1. InGaSb<sub>2</sub>(001) [zincblende (100)]/cubic CuI(110) interface: r²SCAN+rVV10 work per unit area to separate the interface into two free surfaces 0.44 J/m2, shortest nearest-neighbor distance across the interface 2.48 Å, interface dipole Δ -0.75 eV
2. film of Ir(111) on Ti-terminated Ti<sub>2</sub>AlN(0001) (211 MAX structure): r²SCAN+rVV10 separation between the metal and substrate slabs 2.22 Å
3. monolayer WSe2 on Cd(10-10): r²SCAN+rVV10 vacuum level shift on adding the 2D layer 0.021 eV
4. interface of LaScO<sub>3</sub> with Sr<sub>0.5</sub>Pb<sub>0.5</sub>Zr<sub>0.25</sub>Hf<sub>0.75</sub>O<sub>3</sub>, (001) orientation, at the in-plane lattice constant of LaScO<sub>3</sub>: a dielectric-dependent hybrid+SOC (remark: this method failed a lab check: barrier for electrons) conduction band offset E<sub>c</sub>(Sr<sub>0.5</sub>Pb<sub>0.5</sub>Zr<sub>0.25</sub>Hf<sub>0.75</sub>O<sub>3</sub>) − E<sub>c</sub>(LaScO<sub>3</sub>) -1.116 eV
5. Im-3m Ta(110) on P-31m Li2ZrF6(10-10): r²SCAN+rVV10 with HSE06 band edges (remark: this method failed a lab check: a barrier's change between two metals on one substrate) electron barrier height 1.35 eV, hole barrier height 7.63 eV
6. ZnTe(110)/Li<sub>3</sub>NbO<sub>4</sub>(110) interface: r²SCAN+rVV10 work per unit area to separate the interface into two free surfaces 0.43 J/m2, shortest nearest-neighbor distance across the interface 2.04 Å, interface dipole Δ 1.08 eV
7. CuTe(001)/SnF<sub>4</sub>(001) interface: r²SCAN+rVV10 shortest nearest-neighbor distance across the interface 3.18 Å, interface dipole Δ -2.22 eV
8. Hf(0001)/rhombohedral Ga<sub>2</sub>O<sub>3</sub>(0001) interface: r²SCAN+rVV10 (remark: this method failed a lab check: work of separation) work per unit area to separate the interface into two free surfaces 3.20 J/m2
9. MnPt(001)/ZnGa<sub>2</sub>O<sub>4</sub>(100) stack: r²SCAN+rVV10 with HSE06 band edges (remark: this method failed a lab check: a barrier's change between two metals on one substrate) electron barrier height 1.02 eV, hole barrier height 3.40 eV
10. WSi<sub>2</sub>/Si(100) contact, with segregated Ca: DFT (r2SCAN) interface energy 1.48 J/m2
11. film of Sb(0001) on Pt<sub>2</sub>Si(101) (ThH2 structure): r²SCAN+rVV10 separation between the metal and substrate slabs 2.25 Å
12. P63/m Nb3Se4(10-10) on P63/mmc V2AlC(0001): r²SCAN+rVV10 work per unit area to separate the interface into two free surfaces 2.47 J/m2, shortest nearest-neighbor distance across the interface 2.34 Å, contact potential 0.13 eV
13. PtSi(011)/BaMgF<sub>4</sub>(010) interface: r²SCAN+rVV10 shortest nearest-neighbor distance across the interface 1.75 Å, interface dipole Δ 1.85 eV
14. Sr<sub>5</sub>Ge<sub>3</sub>/AlAs(110) contact: r²SCAN with HSE06 band edges (remark: this method failed its lab check) electron barrier height 0.93 eV, hole barrier height 1.06 eV
15. Tl(10-10)/SrSiO<sub>3</sub>(11-1) stack: r²SCAN+rVV10 with HSE06 band edges (remark: this method failed a lab check: a barrier's change between two metals on one substrate) electron barrier height 2.04 eV, hole barrier height 4.42 eV
16. CaI<sub>2</sub>(0001)/ZnO(11-20): r²SCAN+rVV10 with HSE06 band edges valence band offset E<sub>v</sub>(CaI<sub>2</sub>) − E<sub>v</sub>(ZnO) -0.35 eV, conduction band offset E<sub>c</sub>(CaI<sub>2</sub>) − E<sub>c</sub>(ZnO) 1.40 eV
17. interface of β-Ga<sub>2</sub>O<sub>3</sub> with β-Ga<sub>1.75</sub>In<sub>0.25</sub>O<sub>3</sub>, (010) orientation, at the in-plane lattice constant of β-Al<sub>0.5</sub>Ga<sub>1.5</sub>O<sub>3</sub>: a dielectric-dependent hybrid+SOC (remark: this method failed a lab check: barrier for holes) valence band offset E<sub>v</sub>(β-Ga2O3) − E<sub>v</sub>(β-Ga1.75In0.25O3) -0.006 eV
18. ZnTe(110)/CuAlTe<sub>2</sub>(110): r²SCAN+rVV10 with HSE06 band edges valence band offset E<sub>v</sub>(ZnTe) − E<sub>v</sub>(CuAlTe<sub>2</sub>) -0.17 eV, conduction band offset E<sub>c</sub>(ZnTe) − E<sub>c</sub>(CuAlTe<sub>2</sub>) -0.24 eV
19. Na<sub>2</sub>S<sub>5</sub>(011)/cubic ZnS(110): r²SCAN+rVV10 with HSE06 band edges valence band offset E<sub>v</sub>(Na<sub>2</sub>S<sub>5</sub>) − E<sub>v</sub>(ZnS) 0.90 eV, conduction band offset E<sub>c</sub>(Na<sub>2</sub>S<sub>5</sub>) − E<sub>c</sub>(ZnS) 0.28 eV
20. interface of PbSnO<sub>3</sub> with Pb<sub>0.5</sub>Sr<sub>0.5</sub>HfO<sub>3</sub>, (001) orientation, at the in-plane lattice constant of PbSnO<sub>3</sub>: a dielectric-dependent hybrid+SOC (remark: this method failed a lab check: barrier for electrons) conduction band offset E<sub>c</sub>(Pb0.5Sr0.5HfO3) − E<sub>c</sub>(PbSnO3) 1.465 eV
21. Si<sub>2</sub>N<sub>2</sub>O(010)/YPtSb(100): r²SCAN+rVV10 with HSE06 band edges valence band offset E<sub>v</sub>(Si<sub>2</sub>N<sub>2</sub>O) − E<sub>v</sub>(YPtSb) -3.02 eV, conduction band offset E<sub>c</sub>(Si<sub>2</sub>N<sub>2</sub>O) − E<sub>c</sub>(YPtSb) 2.99 eV
22. Fm-3m Al(100) on Amm2 BaTiO3(100): r²SCAN+rVV10 (remark: this method failed a lab check: work of separation) work per unit area to separate the interface into two free surfaces 1.85 J/m2
23. W(111)/single-layer BiOI junction: r²SCAN+rVV10 with HSE06 band edges (remark: the sheet didn't stay whole; this method failed a lab check: a barrier's change between two contacts, against spectra) hole barrier height 2.704 eV
24. CuInSe<sub>2</sub>(110)/CuInS<sub>2</sub>(110): r²SCAN+rVV10 with HSE06 band edges (remark: this method missed its lab check) conduction band offset E<sub>c</sub>(CuInSe<sub>2</sub>) − E<sub>c</sub>(CuInS<sub>2</sub>) -0.15 eV
25. Ga<sub>4</sub>GeO<sub>8</sub>(001)/ScNiSb(110): r²SCAN+rVV10 with HSE06 band edges valence band offset E<sub>v</sub>(Ga<sub>4</sub>GeO<sub>8</sub>) − E<sub>v</sub>(ScNiSb) -3.67 eV, conduction band offset E<sub>c</sub>(Ga<sub>4</sub>GeO<sub>8</sub>) − E<sub>c</sub>(ScNiSb) 0.21 eV
26. P42/n Zr3Ge(110) on R3m BaTiO3(11-20): r²SCAN+rVV10 (remark: this method failed a lab check: work of separation) work per unit area to separate the interface into two free surfaces 2.49 J/m2
27. TaSi2 on Si(111), with segregated H: DFT (r2SCAN) interface energy 1.82 J/m2
28. Sc<sub>2</sub>Se<sub>3</sub>(001)/BaS(100) interface: r²SCAN+rVV10 work per unit area to separate the interface into two free surfaces 0.59 J/m2, shortest nearest-neighbor distance across the interface 2.56 Å, interface dipole Δ 1.05 eV
29. AlB2-type YSi<sub>2</sub>(11-20)/AgInS<sub>2</sub>(101) stack: r²SCAN+rVV10 with HSE06 band edges (remark: this method failed a lab check: a barrier's change between two metals on one substrate) electron barrier height 0.00 eV, hole barrier height 1.45 eV
30. HfO<sub>2</sub> with a crystalline MoW metal gate, interfacial oxygen 7 nm⁻²: DFT (r2SCAN) (remark: a learned potential made the glass) metal work function after separation from the dielectric 5.627 eV, W<sub>sep</sub> (unrelaxed) 3.027 J/m2
31. YAs/β-Ga<sub>2</sub>O<sub>3</sub>(001) contact: r²SCAN with HSE06 band edges (remark: this method failed its lab check) electron barrier height 0.59 eV, hole barrier height 3.59 eV
32. Ta<sub>2</sub>GaC(0001)/V<sub>2</sub>O<sub>5</sub>(001) interface: r²SCAN+rVV10 shortest nearest-neighbor distance across the interface 1.97 Å, interface dipole Δ -2.09 eV